Simulation summary

When AuBe5-type ZrCu5 is calculated with derived from ABINIT (r2SCAN) and from the RPA on formation and cohesion (on r2SCAN's orbitals), the RPA–DFT formation energy discrepancy is 0.018 eV atom⁻¹.

We ran derived from VASP (r2SCAN) and from the RPA on formation and cohesion (on r2SCAN's orbitals) on La3SbTe2 (space group Immm) and found that its RPA–DFT formation energy discrepancy is 0.159 eV atom⁻¹.

We ran derived from ABINIT (r2SCAN) and from the RPA on formation and cohesion (on r2SCAN's orbitals) on Sc3Se2S2 (space group C2/m, monoclinic) and found that its RPA–DFT formation energy discrepancy is 0.059 eV atom⁻¹.

We ran derived from our DFT code (r2SCAN) and from the RPA on formation and cohesion (on r2SCAN's orbitals) on the Li-Au-In compound LiAu3In (space group Cm, monoclinic) and found that its RPA–DFT formation energy discrepancy is 0.032 eV atom⁻¹.